First-principles data

Calculations on ScK2CsI6 in No. 146 with r²SCAN+rVV10 yield a dNN(Sc–I) of 2.90 Å, a dNN(K–I) of 3.41 Å and a dNN(Cs–I) of 3.66 Å.
With r²SCAN + spin-orbit coupling, we obtain for ordered Ge0.5Si0.5 in No. 12 a spin-orbit-induced spin splitting in the valence band of 0.00 meV, an α (VB spin splitting) of 0.00 eV Å, a conduction-band spin splitting of 0.00 meV and a linear spin-splitting coefficient of the conduction band of 0.00 eV Å.